DFT results

Formula  Symmetry  System  Functional  Remark  Result
hafnium niobium carbide (Hf$_3$Nb$_2$C$_5$)  R$\bar{3}$m  under 10 GPa pressure  optB88-vdW  -  density of states within about 0.2 eV of the Fermi level 0.288 states/eV per atom
Mo-Ru-Al compound Mo$_5$RuAl$_2$  P$\bar{4}$m2  -  SevenNet-0 (machine-learned potential)  without LO-TO splitting  top optical phonon 296 cm⁻¹